DFT results

Nb3Mo3TlIn2B6 [Immm]; r2SCAN+rVV10; atomic volume: 14 Å³/atom
tetragonal Pb2ThO4 [I4/mmm]; r2SCAN+U; mass per unit volume: 9.16 g/cm^3; signed distance to the hull of all other phases (positive above): 33 meV/atom
tetragonal RbBa4O4 [I4/mmm]; r2SCAN meta-GGA; mass per unit volume: 4.94 g/cm^3; signed distance to the hull of all other phases (positive above): 103 meV/atom; cohesion energy: 4.60 eV/atom; DOS at EF: 0.16 per eV per atom
rhombohedral CaIn2P2 [R-3m]; HSE06+D3; calculated min. direct gap: 1.49 eV; mass per unit volume: 4.66 g/cm^3
hexagonal ScTaW2C4 [P63mc]; r2SCAN meta-GGA; mass per unit volume: 12.19 g/cm^3; signed distance to the hull of all other phases (positive above): 47 meV/atom; cohesion energy: 7.75 eV/atom; DOS at EF: 0.17 per eV per atom
CaPbV2O8 [Cc]; r2SCAN+U; shear modulus: 38 GPa; modulus of elasticity: 102 GPa
cubic GaAl3O6 [Ia-3], ion: Cu, by: interstitial, directions: 1; HSE06 (on a learned potential's structures, which DFT didn't relax again where its forces were small, with any size correction from that potential's own relaxations, and in HSE06's lattice); HSE06 migration barrier of interstitial Cu along the lowest-energy path: 1.54 eV
W3Mo2N6 [P63/mcm]; r2SCAN meta-GGA; shear modulus: 199 GPa; modulus of elasticity: 494 GPa
tetragonal K5TeSe2 [I4/m]; a learned potential, on slabs that it relaxed and DFT didn't; mean surface energy γ of the equilibrium morphology (slabs relaxed by ML force field, not by DFT): 0.27 J/m2; area fraction of the dominant facet family in the Wulff shape (MLIP-relaxed slabs, no DFT relaxation): 49 %; equilibrium morphology flatness from MLFF-optimised slabs without DFT re-optimisation: 1.19; equilibrium morphology elongation (slabs optimised with an ML potential, not with DFT): 1; Wulff shape sphericity (MLIP-relaxed slabs, no DFT relaxation): 0.90
Sr3AlHO4 [I4/mcm]; r2SCAN+rVV10; magnetic moment per atom: 0.0 μ_B/atom
2H-TaS2; r2SCAN+D4; bulk modulus B0: 49 GPa
trigonal Sc3HfN [P-3m1]; r2SCAN meta-GGA; magnetic moment per atom: 0.0 μ_B/atom
olivine Mn2GeO4; r2SCAN+U; atomic volume: 12 Å³/atom
rhombohedral Zr16Nb3N19 [R-3]; r2SCAN meta-GGA; formation enthalpy: -1.8 eV/atom
triclinic CaMo3Se4 (111) [P-1]; r2SCAN meta-GGA; surface energy γ: 0.5 J/m2
tetragonal Be(NO3)2 (100) [I-42d]; r2SCAN+rVV10; surface energy γ: 0.2 J/m2